- dissociation of SiHOC(CF3)(CHC(CF3)(O))* into hfac* and SiH* on the Rh(100) surface, hfac: hexafluoroacetylacetonate: rev-vdW-DF2 d(O–Si) at the transition state for the bond being cleaved 1.80 Å, TS imaginary mode frequency with a frozen slab (absolute value) 72 1/cm, transition-state net Bader charge of the adsorbate -0.26 e, ZPE correction to the forward barrier -0.01 eV